Relaxed structures from a DFT study of interstitial Pd in BiSbTe3 (P2/m)

They can include metastable forms and reference structures, such as a clean host or a free molecule. Learned potentials proposed many of the starting structures, and made any amorphous part.

A periodic cell (Bi10PdSb10Te30, charge +2), relaxed in DD-RSH-CAM:
51
Lattice="-7.5259 8.6777 0.0044 5.0161 4.3389 10.3884 2.5098 8.6777 -10.3928" pbc="T T T"
Sb 1.252 10.836 -8.434
Bi -2.479 13.039 -8.322
Te 0.09 8.683 -6.71
Te 3.713 10.801 -6.662
Te 0.123 12.964 -6.711
Te -3.773 15.234 -6.606
Pd -2.499 17.346 -5.201
Te -1.189 6.507 -3.788
Te -1.173 10.863 -3.767
Te 2.501 8.677 -3.73
Te -5.116 13 -3.704
Te 2.389 13.068 -3.694
Te -1.202 15.23 -3.745
Bi -2.458 8.661 -2.061
Bi -2.511 13.003 -2.064
Bi 4.994 12.994 -2.078
Sb 1.262 6.468 -2.015
Sb -6.279 10.803 -2.049
Sb 1.239 10.871 -2.005
Sb 1.267 15.198 -1.975
Bi -2.495 17.335 -1.935
Te -3.772 6.488 -0.062
Te 0.006 4.388 0.003
Te 0.003 8.677 -0.005
Te -3.752 10.873 -0.019
Te -0.002 12.963 -0.013
Te 7.497 13.004 -0.033
Te -3.766 15.161 0.011
Te 3.764 15.188 -0.008
Te 0.038 17.369 0.017
Te 3.78 10.861 0.05
Bi -5.023 8.694 1.93
Sb -1.238 6.48 1.994
Bi 2.462 8.688 2.049
Sb -1.255 10.89 2.003
Sb 6.258 10.901 1.973
Sb -1.242 15.23 2.037
Bi 2.515 4.351 2.052
Bi 2.472 13.031 2.083
Te -2.496 8.676 3.721
Te 5.096 8.672 3.674
Te -2.402 13.032 3.691
Te 1.18 6.494 3.75
Te 1.195 10.843 3.774
Te 1.212 15.214 3.772
Te 3.807 6.488 6.607
Te -3.742 10.794 6.596
Te -0.08 8.668 6.694
Te -0.075 13.024 6.699
Bi 2.552 8.664 8.296
Sb -1.237 10.788 8.399
